Simulation summary

- amorphous In-Zn oxide (In:Zn = 1:3), O atom (bonded to 1 In and 3 Zn; 3.52 Å from the defect) at an O vacancy with one H 4.1 Å away (charge -1; as H on metal; the missing O was bonded to 1 In and 3 Zn; the metals nearest to the vacant site are In at 1.4 Å, Zn at 1.8 Å, Zn at 2.1 Å, Zn at 2.7 Å and Zn at 3.3 Å): HSE06 on r²SCAN geometries (remark: such values missed their lab check; a learned potential made the glass; it may ionize in a larger cell; metals trap two of the electrons, and in HSE06 such forms are almost never as stable as charge +1; the sign means little, as η is near 1) C_Q (e²qQ/h) of ¹⁷O -2.48 MHz
- amorphous ternary oxide containing gallium and zinc in a mole ratio of 1 to 5, O atom (bonded to 1 Ga and 3 Zn; 3.53 Å from the defect) at interstitial H (charge +1; as a hydroxyl; nearest metals Zn at 2.3 Å, Zn at 2.3 Å, Zn at 2.5 Å, Zn at 2.6 Å and Zn at 2.6 Å): r2SCAN meta-GGA (remark: not checked against measurements; a learned potential made the glass; without the cell's charged background, about 0.2 eV higher per unit of positive charge; with the core hole its sign may differ) initial-state contribution to the O 1s binding energy shift from the average over O atoms in the defect-free film 0.81 eV, initial-state ΔBE(O 1s) vs. the same atom without the defect 0.00 eV
- inward diffusion of H at the Ni/Si-terminated NiSi(010) surface, axes b < a < c, the most weakly bound atom of an adsorbed layer of 10.4 H atoms/nm² (6 per cell), with the others left on the surface, from its most stable site up to 2.15 Å deep to that 2.15 to 4.3 Å deep: rev-vdW-DF2 (remark: not checked against measurements; not the effective barrier, as the route passes a lower minimum that would trap the atom) energy of the saddle point relative to the starting site, without zero-point energy 0.28 eV
- 3C-SiC (space group F-43m), Al on Si's site next to Al on Si's site, 3C polytype, charge -1, spin 1/2, about C2v symmetry, nucleus: C with 4 Si at 1.88 to 1.90 Å, 6.17 Å from the atom with the most spin, mean of 2 alike: HSE06 hybrid DFT ¹³C Fermi contact term a 4.10 MHz, anisotropic ¹³C HFC A_aniso (A∥ = A_iso + 2A_aniso) 2.52 MHz, Voronoi atomic spin population ρ 0.022 electrons, s-projected spin magnetization within the atom's PAW sphere 0.001 electrons, site-projected net spin of p character (PAW sphere) 0.014 electrons